With r2SCAN+U, we obtain for WMnLi4O6 (space group C2) an enthalpy of formation of -2.27 eV per atom.

Calculations on Ag3TaO4 (space group C2/c) with r2SCAN meta-GGA yield an enthalpy of formation of -1.36 eV per atom.

Calculations on Np3CaCs4O12 (space group Im-3m) with r2SCAN meta-GGA yield an enthalpy of formation of -2.84 eV per atom.

Calculations on C2H6SeSCl2 (space group P21) with r2SCAN+rVV10 yield an enthalpy of formation of -0.28 eV per atom.

With r2SCAN meta-GGA, we obtain for Mo13Nb3 (space group Pm-3m) an enthalpy of formation of -0.07 eV per atom.

With r2SCAN+rVV10, we obtain for C11H15N5OS2 (space group P-1) an enthalpy of formation of -0.06 eV per atom.

Calculations on IrNi2 (space group Immm) with r2SCAN meta-GGA yield an enthalpy of formation of 0.02 eV per atom.

With r2SCAN meta-GGA, we obtain for CuPt2La (space group R-3m) an enthalpy of formation of -0.87 eV per atom.

With r2SCAN meta-GGA, we obtain for CoHfSi (space group P4/nmm) an enthalpy of formation of -0.77 eV per atom.

Calculations on C2H6MnO6P2 (space group P-1) with r2SCAN+rVV10 yield an enthalpy of formation of -1.32 eV per atom.

Calculations on Pd3Rh3Ta2 (space group Pmmm) with r2SCAN meta-GGA yield an enthalpy of formation of -0.54 eV per atom.

With r2SCAN+U, we obtain for CrMoSiO6 (space group P42nm) an enthalpy of formation of -2.41 eV per atom.

Calculations on LaYNi10 (space group Pmmm) with r2SCAN meta-GGA yield an enthalpy of formation of -0.26 eV per atom.

With r2SCAN meta-GGA, we obtain for CrKCsO4 (space group P21/m) an enthalpy of formation of -2.14 eV per atom.

With r2SCAN meta-GGA, we obtain for NpU2N6 (space group C2/m) an enthalpy of formation of -1.42 eV per atom.

With r2SCAN meta-GGA, we obtain for TiScBa2S6 (space group R-3m) an enthalpy of formation of -1.94 eV per atom.